Calculated properties

At the PET-OMAD-S (machine-learned potential) level, HfTa2N [P4/nmm] shows an isotropic shear modulus μ (Hill approximation) of 72.23 GPa, a Hill Young's modulus EH of 193.6 GPa, an elastic tensor component C11 of 270.1 GPa, an elastic tensor component C12 of 159.4 GPa, an elastic tensor component C13 of 169.9 GPa and an elastic tensor component C33 of 282.5 GPa. According to r2SCAN, Cs2CuSbCl6 [Fm-3m, #225] has an isotropic shear modulus μ (Hill approximation) of 10.20 GPa, a Hill Young's modulus EH of 27.87 GPa, an elastic tensor component C11 of 51.63 GPa, an elastic tensor component C12 of 20.45 GPa and an elastic tensor component C13 of 31.05 GPa. According to PET-MAD-S 1.6 (machine-learned potential), Mg2GaSbN4 [Pmc2_1, #26] has an isotropic shear modulus μ (Hill approximation) of 71.40 GPa, a Hill Young's modulus EH of 181.5 GPa, a Γ-point frequency of the computational cell's topmost phonon branch of 725.4 1/cm, an energy per atom referenced to the Pmn21 atomic arrangement of 58.45 meV per atom, a Poisson's ratio from the Hill-averaged bulk and shear moduli of 0.271 and an isotropic aggregate VP of 6.945 km/s. According to SevenNet-l3i5 (machine-learned potential), Co5Mo3 [P4/mmm] (remark: not the ground state; doubtful: it relaxed to a cell whose proportions differ from the given one's by over 8%) has an isotropic shear modulus μ (Hill approximation) of 55.00 GPa, a Hill Young's modulus EH of 154.1 GPa, an elastic tensor component C11 of 267.7 GPa, an elastic tensor component C12 of 255.0 GPa, an elastic tensor component C13 of 216.1 GPa and an elastic tensor component C33 of 454.1 GPa. According to PET-OMat-S (machine-learned potential), FePt2Ga intermetallic [P4/mmm, #123] has an isotropic shear modulus μ (Hill approximation) of 57.46 GPa, a Hill Young's modulus EH of 151.2 GPa, an elastic tensor component C11 of 178.5 GPa, an elastic tensor component C12 of 101.3 GPa, an elastic tensor component C13 of 117.3 GPa and an elastic tensor component C33 of 210.6 GPa. At the PET-OMat-S (machine-learned potential) level, NiRuCu6 intermetallic [P4/mmm, #123] shows an isotropic shear modulus μ (Hill approximation) of 49.99 GPa, a Hill Young's modulus EH of 136.4 GPa, an elastic tensor component C11 of 261.8 GPa, an elastic tensor component C12 of 87.88 GPa, an elastic tensor component C13 of 156.7 GPa and an elastic tensor component C33 of 180.2 GPa. At the PET-OMat-S (machine-learned potential) level, Cs2RbVOF5 [I4mm, #107] shows an isotropic shear modulus μ (Hill approximation) of 14.39 GPa, a Hill Young's modulus EH of 37.41 GPa, an elastic tensor component C11 of 50.63 GPa, an elastic tensor component C12 of 27.56 GPa, an elastic tensor component C13 of 16.25 GPa and an elastic tensor component C33 of 59.12 GPa. According to PET-OMat-S (machine-learned potential), FePt3Ni3 intermetallic [R3m, #160] has an isotropic shear modulus μ (Hill approximation) of 81.28 GPa, a Hill Young's modulus EH of 215.7 GPa, an elastic tensor component C11 of 348.8 GPa, an elastic tensor component C12 of 155.9 GPa, an elastic tensor component C13 of 133.3 GPa and an elastic tensor component C33 of 331.5 GPa. According to MACE-MPA-0 (machine-learned potential), NaAg3HfS4 [P-43m] has an isotropic shear modulus μ (Hill approximation) of 14.94 GPa, a Hill Young's modulus EH of 38.82 GPa, an elastic tensor component C11 of 57.19 GPa, an elastic tensor component C12 of 19.61 GPa, an elastic tensor component C44 of 12.82 GPa and a Poisson's ratio from the Hill-averaged bulk and shear moduli of 0.299. According to r2SCAN, Sc2PtGa intermetallic [P4/mmm, #123] (keeping the Sc2CoGa lattice) (remark: doubtful: differences from other cells or methods may come from unequal k-meshes, smearings or other settings) has an isotropic shear modulus μ (Hill approximation) of 48.33 GPa, a Hill Young's modulus EH of 129.5 GPa, an elastic tensor component C11 of 186.8 GPa, an elastic tensor component C12 of 123.1 GPa, an elastic tensor component C13 of 119.3 GPa and an elastic tensor component C33 of 140.2 GPa. According to AM05, BaSrAgBi [F-43m] has an isotropic shear modulus μ (Hill approximation) of 21.16 GPa, a Hill Young's modulus EH of 52.34 GPa, an elastic tensor component C11 of 63.84 GPa, an elastic tensor component C12 of 17.77 GPa, an elastic tensor component C44 of 20.00 GPa and a Poisson's ratio from the Hill-averaged bulk and shear moduli of 0.237. According to PBEsol, In2Al3As4Sb [Imm2] has an isotropic shear modulus μ (Hill approximation) of 31.09 GPa, a Hill Young's modulus EH of 79.80 GPa, a Poisson's ratio from the Hill-averaged bulk and shear moduli of 0.283, a theoretical Vickers hardness (Hv, empirical model) of 4.694 GPa and an isotropic aggregate VP of 4.698 km/s. At the MACE-MPA-0 (machine-learned potential) level, CoPt12Ni3 intermetallic [P4/mmm, #123] shows an isotropic shear modulus μ (Hill approximation) of 80.22 GPa, a Hill Young's modulus EH of 216.8 GPa, an elastic tensor component C11 of 319.1 GPa, an elastic tensor component C12 of 205.1 GPa, an elastic tensor component C13 of 205.4 GPa and an elastic tensor component C33 of 318.8 GPa. At the PET-OMat-S (machine-learned potential) level, Sc5FeAg4 intermetallic [P4/mmm, #123] shows an isotropic shear modulus μ (Hill approximation) of 32.81 GPa, a Hill Young's modulus EH of 87.09 GPa, an elastic tensor component C11 of 120.5 GPa, an elastic tensor component C12 of 61.15 GPa, an elastic tensor component C13 of 71.11 GPa and an elastic tensor component C33 of 108.0 GPa. According to SevenNet-l3i5 (machine-learned potential), YTiPd6 [Pmm2] has an isotropic shear modulus μ (Hill approximation) of 35.86 GPa, a Hill Young's modulus EH of 99.55 GPa, a Poisson's ratio from the Hill-averaged bulk and shear moduli of 0.388, an isotropic aggregate VP of 4.503 km/s, a transverse sound velocity vt of the polycrystalline aggregate of 1.927 km/s and a θD from elastic constants of 253.8 K. According to SevenNet-l3i5 (machine-learned potential), Hf4Cr2IrRh [P4/mmm] has an isotropic shear modulus μ (Hill approximation) of 24.34 GPa, a Hill Young's modulus EH of 69.54 GPa, an elastic tensor component C11 of 201.5 GPa, an elastic tensor component C12 of 150.7 GPa, an elastic tensor component C13 of 136.1 GPa and an elastic tensor component C33 of 209.3 GPa. At the SevenNet-0+D3(BJ) (machine-learned potential) level, Cs2BaZn2S4 (cesium barium zinc sulfide) [C2/m, #12] shows an isotropic shear modulus μ (Hill approximation) of 12.78 GPa, a Hill Young's modulus EH of 32.64 GPa, a Poisson's ratio from the Hill-averaged bulk and shear moduli of 0.277, an isotropic aggregate VP of 3.140 km/s, a transverse sound velocity vt of the polycrystalline aggregate of 1.744 km/s and a θD from elastic constants of 188.1 K. At the MACE-MPA-0 (machine-learned potential) level, BaCu2Se4 (barium copper selenide) [I4_1/a, #88] shows an isotropic shear modulus μ (Hill approximation) of 9.94 GPa, a Hill Young's modulus EH of 27.47 GPa, an elastic tensor component C11 of 48.68 GPa, an elastic tensor component C12 of 25.51 GPa, an elastic tensor component C13 of 32.01 GPa and an elastic tensor component C33 of 90.63 GPa. According to PET-MAD-S 1.6 (machine-learned potential), CdZrN2 (cadmium zirconium nitride) [P3m1, #156] has an isotropic shear modulus μ (Hill approximation) of 48.28 GPa, a Hill Young's modulus EH of 132.1 GPa, an elastic tensor component C11 of 306.3 GPa, an elastic tensor component C12 of 105.1 GPa, an elastic tensor component C13 of 90.98 GPa and an elastic tensor component C33 of 310.9 GPa. At the r2SCAN level, GeN [Pnnm, #58] shows an isotropic shear modulus μ (Hill approximation) of 59.43 GPa, a Hill Young's modulus EH of 142.9 GPa, a Poisson's ratio from the Hill-averaged bulk and shear moduli of 0.202, an isotropic aggregate VP of 5.690 km/s and a transverse sound velocity vt of the polycrystalline aggregate of 3.477 km/s. At the PET-OMat-S (machine-learned potential) level, Ni2SnSb (nickel tin antimonide) [P-6m2, #187] shows an isotropic shear modulus μ (Hill approximation) of 45.45 GPa, a Hill Young's modulus EH of 120.2 GPa, an elastic tensor component C11 of 157.1 GPa, an elastic tensor component C12 of 98.48 GPa, an elastic tensor component C13 of 82.57 GPa and an elastic tensor component C33 of 178.0 GPa. According to PET-OMAD-S (machine-learned potential), HfTi2SiC4 [P3m1, #156] has an isotropic shear modulus μ (Hill approximation) of 41.72 GPa, a Hill Young's modulus EH of 115.2 GPa, an elastic tensor component C11 of 240.3 GPa, an elastic tensor component C12 of 126.6 GPa, an elastic tensor component C13 of 135.0 GPa and an elastic tensor component C33 of 187.1 GPa. According to PBEsol, CsAgGeF6 [P312] has an isotropic shear modulus μ (Hill approximation) of 6.43 GPa, a Hill Young's modulus EH of 17.75 GPa, an elastic tensor component C11 of 44.12 GPa, an elastic tensor component C12 of 35.41 GPa and an elastic tensor component C13 of 15.69 GPa. According to PET-OMAD-S (machine-learned potential), SrCu2S2 (strontium copper sulfide) [I4/mmm, #139] has an isotropic shear modulus μ (Hill approximation) of 33.44 GPa, a Hill Young's modulus EH of 87.64 GPa, an elastic tensor component C11 of 151.7 GPa, an elastic tensor component C12 of 29.04 GPa, an elastic tensor component C13 of 50.50 GPa and an elastic tensor component C33 of 129.5 GPa.